Simulation summary

PtTi2Si2 (Immm)
functional: DFT-HSE06
remark: without LO-TO splitting
highest zone-center phonon: 530 cm⁻¹

Al2Ga2AsSb3 (R3m)
functional: DFT-r2SCAN
remark: without LO-TO splitting
highest zone-center phonon: 358 cm⁻¹

GaTl2LiF6 (P-3m1)
functional: DFT-PBEsol
remark: without LO-TO splitting
highest zone-center phonon: 558 cm⁻¹

InHgCsI6 (P312)
functional: DFT-r2SCAN
remark: without LO-TO splitting
highest zone-center phonon: 141 cm⁻¹

Cd3Mn2SeTe4 (I-4m2), on the lattice of Cd3Zn2SeTe4
functional: DFT-PBEsol
remark: without LO-TO splitting
highest zone-center phonon: 216 cm⁻¹

NiFe2Pt (R-3m)
functional: MACE-MPA-0 (machine-learned potential)
remark: without LO-TO splitting
highest zone-center phonon: 242 cm⁻¹

AgNaPo (P4/nmm)
functional: DFT-PBEsol
remark: without LO-TO splitting
highest zone-center phonon: 135 cm⁻¹

Ti2SnS3Se3 (P3m1)
functional: r²SCAN+D3(BJ)
remark: without LO-TO splitting
highest zone-center phonon: 376 cm⁻¹